DFT results

Calculations on marcasite-type cobalt diantimonide (after r2SCAN structural relaxation, unit cell with c < a < b) with HSE06 yield a ballistic-limit conductance per cross-sectional area, current crossing the (001) plane of 0.455 ×10¹⁵ S/m², a ballistic-limit conductance per cross-sectional area, current crossing the (100) plane of 0.218 ×10¹⁵ S/m², a ballistic-limit conductance per cross-sectional area, current crossing the (010) plane of 0.190 ×10¹⁵ S/m², a ballistic-limit conductance per cross-sectional area, current crossing the (110) plane of 0.208 ×10¹⁵ S/m², a ballistic-limit conductance per cross-sectional area, current crossing the (101) plane of 0.416 ×10¹⁵ S/m² and a ballistic-limit conductance per cross-sectional area, current crossing the (011) plane of 0.415 ×10¹⁵ S/m².

Calculations on CaIrIn4 intermetallic in Pmma (relaxed using the r2SCAN functional, b the shortest axis and a the longest) with r2SCAN yield a ballistic-limit conductance per cross-sectional area, current crossing the (111) plane of 0.283 ×10¹⁵ S/m².

With r2SCAN + spin-orbit coupling, we obtain for LaPd in Cmcm (remark: not checked against measurements) a ballistic-limit conductance per cross-sectional area, current crossing the (001) plane of 0.716 ×10¹⁵ S/m², a ballistic-limit conductance per cross-sectional area, current crossing the (100) plane of 0.547 ×10¹⁵ S/m², a ballistic-limit conductance per cross-sectional area, current crossing the (010) plane of 0.497 ×10¹⁵ S/m², a ballistic-limit conductance per cross-sectional area, current crossing the (110) plane of 0.559 ×10¹⁵ S/m², a ballistic-limit conductance per cross-sectional area, current crossing the (101) plane of 0.669 ×10¹⁵ S/m² and a ballistic-limit conductance per cross-sectional area, current crossing the (011) plane of 0.682 ×10¹⁵ S/m².

With LAK, we obtain for YPd intermetallic in Cmcm (DFT-r2SCAN optimised structure, a0 < c0 < b0) a ballistic-limit conductance per cross-sectional area, current crossing the (111) plane of 0.672 ×10¹⁵ S/m².

Calculations on fluorite-type PtGa2 with r2SCAN + spin-orbit coupling (remark: not checked against measurements) yield a ballistic-limit conductance per cross-sectional area, current crossing the (001) plane of 0.891 ×10¹⁵ S/m², a ballistic-limit conductance per cross-sectional area, current crossing the (110) plane of 0.863 ×10¹⁵ S/m², a ballistic-limit conductance per cross-sectional area, current crossing the (111) plane of 0.909 ×10¹⁵ S/m² and an orientation-averaged ballistic conductance per unit area of 0.889 ×10¹⁵ S/m².

Calculations on ScPdGe (scandium palladium germanide) in P-62m (relaxed using the r2SCAN functional) with PBEsol yield a ballistic-limit conductance per cross-sectional area, current crossing the (0001) plane of 0.591 ×10¹⁵ S/m², a ballistic-limit conductance per cross-sectional area, current crossing the (10-10) plane of 0.415 ×10¹⁵ S/m², a ballistic-limit conductance per cross-sectional area, current crossing the (11-20) plane of 0.417 ×10¹⁵ S/m² and a ballistic-limit conductance per cross-sectional area, current crossing the (10-11) plane of 0.586 ×10¹⁵ S/m².

Calculations on Pd5SnSi (palladium tin silicide) in P4/mmm (relaxed using the r2SCAN functional) with LAK yield a ballistic-limit conductance per cross-sectional area, current crossing the (001) plane of 0.296 ×10¹⁵ S/m², a ballistic-limit conductance per cross-sectional area, current crossing the (100) plane of 0.275 ×10¹⁵ S/m², a ballistic-limit conductance per cross-sectional area, current crossing the (110) plane of 0.288 ×10¹⁵ S/m², a ballistic-limit conductance per cross-sectional area, current crossing the (101) plane of 0.280 ×10¹⁵ S/m² and a ballistic-limit conductance per cross-sectional area, current crossing the (111) plane of 0.282 ×10¹⁵ S/m².

With r2SCAN + spin-orbit coupling, we obtain for SrPd2Bi2 intermetallic in P4/nmm (relaxed using the r2SCAN functional) (remark: without dispersion, so weakly bound layers or chains may lie too far apart) a ballistic-limit conductance per cross-sectional area, current crossing the (001) plane of 0.188 ×10¹⁵ S/m², a ballistic-limit conductance per cross-sectional area, current crossing the (100) plane of 0.393 ×10¹⁵ S/m², a ballistic-limit conductance per cross-sectional area, current crossing the (110) plane of 0.381 ×10¹⁵ S/m², a ballistic-limit conductance per cross-sectional area, current crossing the (101) plane of 0.376 ×10¹⁵ S/m² and a ballistic-limit conductance per cross-sectional area, current crossing the (111) plane of 0.370 ×10¹⁵ S/m².

Calculations on HfAu3 intermetallic in Pmmn (DFT-r2SCAN optimised structure, a0 < c0 < b0) with PBEsol yield a ballistic-limit conductance per cross-sectional area, current crossing the (001) plane of 0.363 ×10¹⁵ S/m², a ballistic-limit conductance per cross-sectional area, current crossing the (100) plane of 0.485 ×10¹⁵ S/m², a ballistic-limit conductance per cross-sectional area, current crossing the (010) plane of 0.696 ×10¹⁵ S/m², a ballistic-limit conductance per cross-sectional area, current crossing the (110) plane of 0.550 ×10¹⁵ S/m², a ballistic-limit conductance per cross-sectional area, current crossing the (101) plane of 0.457 ×10¹⁵ S/m² and a ballistic-limit conductance per cross-sectional area, current crossing the (011) plane of 0.545 ×10¹⁵ S/m².

Calculations on InNbS2 (indium niobium sulfide) in P-6m2 (relaxed using the r2SCAN functional) with PBEsol yield a ballistic-limit conductance per cross-sectional area, current crossing the (0001) plane of 0.214 ×10¹⁵ S/m², a ballistic-limit conductance per cross-sectional area, current crossing the (10-10) plane of 0.303 ×10¹⁵ S/m², a ballistic-limit conductance per cross-sectional area, current crossing the (11-20) plane of 0.298 ×10¹⁵ S/m² and a ballistic-limit conductance per cross-sectional area, current crossing the (10-11) plane of 0.305 ×10¹⁵ S/m².

With r2SCAN + spin-orbit coupling, we obtain for Heusler LaAg2In (relaxed using the r2SCAN functional) (remark: the lattice has imaginary phonons at 295 K in one or more functionals) a ballistic-limit conductance per cross-sectional area, current crossing the (001) plane of 0.388 ×10¹⁵ S/m², a ballistic-limit conductance per cross-sectional area, current crossing the (110) plane of 0.389 ×10¹⁵ S/m² and a ballistic-limit conductance per cross-sectional area, current crossing the (111) plane of 0.404 ×10¹⁵ S/m².

With PBEsol, we obtain for Zr5Sb4 (zirconium antimonide) in P63/mcm (relaxed using the r2SCAN functional) a ballistic-limit conductance per cross-sectional area, current crossing the (0001) plane of 0.487 ×10¹⁵ S/m², a ballistic-limit conductance per cross-sectional area, current crossing the (10-10) plane of 0.303 ×10¹⁵ S/m², a ballistic-limit conductance per cross-sectional area, current crossing the (11-20) plane of 0.307 ×10¹⁵ S/m² and a ballistic-limit conductance per cross-sectional area, current crossing the (10-11) plane of 0.442 ×10¹⁵ S/m².